DFT results

According to DFT-PBEsol, Fe2NiGa (space group P4/mmm) has a ΔE$_f$ of -0.18 eV atom⁻¹.
At the DFT-PBEsol level, ZrCu6Ga6 (space group Immm) shows a ΔE$_f$ of -0.30 eV atom⁻¹.
At the DFT-r2SCAN level, Sr$_3$SeTe$_2$ (space group Immm) shows a ΔE$_f$ of -2.13 eV atom⁻¹.
At the PET-OMat-S (machine-learned potential) level, Fe$_2$Sb$_3$ (space group R$\bar{3}$c) shows a ΔE$_f$ of 0.04 eV atom⁻¹.
At the LAK level, MgYCu$_4$ (space group F$\bar{4}$3m) (remark: doubtful: it includes the strain energy of another functional's geometry) shows a ΔE$_f$ of -0.19 eV atom⁻¹.
According to DFT (LDA), TiW$_2$NbSe$_8$ (space group P$\bar{6}$m2) (remark: doubtful: it includes the strain energy of another functional's geometry) has a ΔE$_f$ of -0.75 eV atom⁻¹.
At the DFT-r2SCAN level, Pd3AgCu2Au2In4 (space group P3m1) shows a ΔE$_f$ of -0.24 eV atom⁻¹.
According to mBEEF, TiFeCoGa (space group F$\bar{4}$3m) (remark: doubtful: it includes the strain energy of another functional's geometry) has a ΔE$_f$ of -0.55 eV atom⁻¹.
According to PET-OMat-S (machine-learned potential), RhIn$_3$ (space group Pnma) has a ΔE$_f$ of -0.28 eV atom⁻¹.
At the PET-OMat-S (machine-learned potential) level, Mg4La2NdAg4 (space group Immm) shows a ΔE$_f$ of -0.24 eV atom⁻¹.
According to DFT-PBEsol, YZr$_2$Ga (space group Cmcm) has a ΔE$_f$ of -0.35 eV atom⁻¹.
According to DFT-r2SCAN, VMoRu (space group P4/nmm) has a ΔE$_f$ of -0.15 eV atom⁻¹.
According to DFT-HSE06, ordered Ge$_{1.5}$Si$_{1.5}$N$_4$ (space group Cc) has a ΔE$_f$ of -0.63 eV atom⁻¹.
According to HSE06+D3(BJ), Fe$_2$NiTe$_2$ (space group Ibam) (remark: doubtful: it includes the strain energy of another functional's geometry) has a ΔE$_f$ of -0.19 eV atom⁻¹.
At the DFT (LDA) level, Zr$_2$NbSi$_2$ (space group P4/mbm) shows a ΔE$_f$ of -0.93 eV atom⁻¹.
At the DFT-r2SCAN level, CaMgYZn (space group F$\bar{4}$3m) shows a ΔE$_f$ of -0.15 eV atom⁻¹.
According to MS-PBEl, CrCuAl (space group P4/nmm) (remark: doubtful: it includes the strain energy of another functional's geometry) has a ΔE$_f$ of -0.14 eV atom⁻¹.
According to DFT-HSE06, AuGaSe$_2$ (space group P4$_2$/m) has a ΔE$_f$ of -0.50 eV atom⁻¹.
At the r²SCAN-L level, a free-standing 2D crystal of Hf$_3$S$_3$Se$_2$Te (space group Cm) (1 monolayer) (remark: doubtful: it includes the strain energy of another functional's geometry) shows a ΔE$_f$ of -1.52 eV atom⁻¹.
According to r²SCAN+D4, Cs4Cu2SbBi (space group Amm2) (remark: doubtful: it includes the strain energy of another functional's geometry) has a ΔE$_f$ of -0.33 eV atom⁻¹.
According to PET-OMat-S (machine-learned potential), CuZnBi (space group F$\bar{4}$3m) has a ΔE$_f$ of 0.12 eV atom⁻¹.
According to r²SCAN+D3(BJ), a free-standing 2D crystal of InAt$_3$ (space group C2/m) (1 monolayer) has a ΔE$_f$ of -0.65 eV atom⁻¹.
At the DFT (LDA) level, ZrTiNi$_4$Si$_{12}$ (space group C2/m) (remark: doubtful: it includes the strain energy of another functional's geometry) shows a ΔE$_f$ of -0.35 eV atom⁻¹.
At the DFT-r2SCAN level, Cs$_7$RbAs$_2$I$_2$ (space group Pm) shows a ΔE$_f$ of -0.89 eV atom⁻¹.